DFT results

According to r²SCAN+rVV10//rev-vdW-DF2, the surface reaction Si2H6* + F* → SiH3SiH2* + HF* on an Mo/Si-terminated tetragonal MoSi2(110) slab (remark: the same calculation in rev-vdW-DF2 missed its lab check; an adsorbate has partly split) has an activation barrier from the separately adsorbed reactants of 1.09 eV.
According to r²SCAN+rVV10//rev-vdW-DF2, the surface reaction NH3* + Cl* → NH2* + HCl* on an Si/Ti-terminated C54-TiSi2(131) slab in the a < b < c axis setting (remark: the same calculation in rev-vdW-DF2 missed its lab check; freeing the products takes more than this barrier; a reactant or product has no intact minimum) has an activation barrier from the separately adsorbed reactants of 2.34 eV.
According to optB88-vdW//rev-vdW-DF2, the reaction NH3* + Cl* → NH2* + HCl* on Al-terminated D023-ZrAl3(110) (remark: the same calculation in rev-vdW-DF2 missed its lab check) has an activation barrier from the separately adsorbed reactants of 1.55 eV.
According to r²SCAN+rVV10//rev-vdW-DF2, the reaction Ru(acac)2(CO)2* + O* → Ru(CH3C(O)CHC(CH2)O)(acac)(CO)2* + OH* on Ru(0001) precovered with 7.5 O per nm² (1.59 nm² cell, acac: acetylacetonate) (remark: the same calculation in rev-vdW-DF2 missed its lab check on clean surfaces' barriers) has an activation barrier from the separately adsorbed reactants of 1.00 eV.
At the rev-vdW-DF2 level, the reaction Ir(CH2CHCH2)3* + O* → Ir(CH2CHCH2)2(CH2CHCH)* + OH* on Ir(111) precovered with 7.4 O per nm² (supercell area of 1.61 nm²) (remark: this method missed its lab check on clean surfaces' barriers; the barrier may be far too high, as the path may not begin at the reactant's lowest pose) shows an activation barrier from the separately adsorbed reactants of 1.38 eV.
At the optB88-vdW//rev-vdW-DF2 level, the reaction CHC(O)CHCC* + O* → CCCHC(C)O* + OH* on Rh(100) (remark: the same calculation in rev-vdW-DF2 missed its lab check) shows an activation barrier from the separately adsorbed reactants of 0.87 eV.